Within DFT (r2SCAN), BeFe₂ (space group I4/mcm, tetragonal) is found to have a calculated energy gap of 0.00 eV.

Within DFT (r2SCAN), In₂AgO₄ (space group Fd-3m, cubic) is found to have a calculated energy gap of 0.00 eV.

ZnMgS₂ (space group Pna2₁, orthorhombic) (start: r²SCAN) was studied in GW (G0W0@r²SCAN), where its calculated energy gap equals 4.65 eV.

Within hybrid DFT (HSE06), ZnRe2N4 (space group Pnnm) is found to have a calculated energy gap of 1.07 eV.